Task: estimate the r2SCAN, against HSE06's band edges result for the V_O defect in inverse spinel Mg2TiO4 in No. 74.
Answer: defect's deepest level, from the nearer band edge 0.97 eV

Task: estimate the r2SCAN, against HSE06's band edges result for the As_Se defect in La4O4SeS2 in No. 38.
Answer: defect's deepest level, from the nearer band edge 1.08 eV and dopant acceptor level above the valence-band top 1.08 eV

Task: estimate the r2SCAN, against HSE06's band edges result for Ga on Ge's site in AgInGeS4 in Pna21.
Answer: defect's deepest level, from the nearer band edge 0.56 eV, defect's acceptor level, above the valence-band top 0.56 eV, defect's classical barrier to capture 2.35 eV and peak energy of the acceptor's emission 1.52 eV

Task: estimate the r2SCAN, against HSE06's band edges result for the Li_Zn defect in Rb2Zn2O3 in No. 11.
Answer: defect's deepest level, from the nearer band edge 1.28 eV and defect's acceptor level, above the valence-band top 1.28 eV

Task: estimate the r2SCAN+rVV10, against HSE06's band edges result for K on Ba's site in Ba2SnSe3F2 in Pnma.
Answer: defect's deepest level, from the nearer band edge 0.55 eV and dopant acceptor level above the valence-band top 0.55 eV

Q: What does r2SCAN, against HSE06's band edges give for the Li_Zn defect in CuMg4Zn12Be2AlTe20 in No. 82?
A: The defect's deepest level, from the nearer band edge is 0.46 eV, the defect's acceptor level, above the valence-band top is 0.46 eV, the defect's classical barrier to capture is 4.26 eV and the peak energy of the acceptor's emission is 1.65 eV.

Q: What does a hydrogen-like model (on r2SCAN's band mass) give for the Li_Be defect in Be4BPS4 in No. 160 (remark: a hydrogen-like estimate)?
A: The defect's deepest level, from the nearer band edge is 0.17 eV and the dopant acceptor level above the valence-band top is 0.17 eV.

Q: What does r2SCAN+rVV10, against HSE06's band edges give for the Na_Cd defect in Cd4ZnBe3S8 in No. 7?
A: The defect's deepest level, from the nearer band edge is 0.45 eV and the dopant acceptor level above the valence-band top is 0.45 eV.

Task: estimate the r2SCAN, against HSE06's band edges result for the P_S defect in Li7Ba6Cu3MgGe4Si2S24 in No. 3.
Answer: defect's deepest level, from the nearer band edge 1.06 eV, defect's acceptor level, above the valence-band top 1.06 eV and defect's classical barrier to capture 0.97 eV

Task: estimate the r2SCAN, against HSE06's band edges result for the Au_i defect in Ca3Al2Ge3O12 garnet.
Answer: defect's deepest level, from the nearer band edge 2.00 eV

Task: estimate the r2SCAN+rVV10, against HSE06's band edges result for the H_i defect in Zn4GeTe5 in No. 156.
Answer: defect's deepest level, from the nearer band edge 0.53 eV, defect's donor level, below the conduction-band bottom 1.09 eV, defect's acceptor level, above the valence-band top 0.53 eV and formation energy of interstitial H⁺ at the valence-band top 1.25 eV

Task: estimate the r2SCAN, against HSE06's band edges result for Zn on Ga's site in InGa3O6 in P-1.
Answer: defect's deepest level, from the nearer band edge 1.51 eV and dopant acceptor level above the valence-band top 1.51 eV

Q: What does r2SCAN, against HSE06's band edges give for Li on Mg's site in Mg2SeS in P63/mmc?
A: The defect's deepest level, from the nearer band edge is 0.36 eV and the dopant acceptor level above the valence-band top is 0.36 eV.

Task: estimate the r2SCAN+rVV10, against HSE06's band edges result for the Ge_As defect in uzonite (As4S5).
Answer: defect's deepest level, from the nearer band edge 1.20 eV, defect's donor level, below the conduction-band bottom 1.99 eV, defect's acceptor level, above the valence-band top 1.20 eV, defect's classical barrier to capture 0.30 eV and peak energy of the acceptor's emission 0.79 eV

Task: estimate the r2SCAN+rVV10, against HSE06's band edges result for the H_i defect in wurtzite MgTe.
Answer: defect's deepest level, from the nearer band edge 1.50 eV, defect's donor level, below the conduction-band bottom 1.87 eV, defect's acceptor level, above the valence-band top 1.50 eV and formation energy of interstitial H⁺ at the valence-band top 0.57 eV

Task: estimate the r2SCAN, against HSE06's band edges result for the V_O defect in LiInO2 in No. 25.
Answer: defect's deepest level, from the nearer band edge 1.06 eV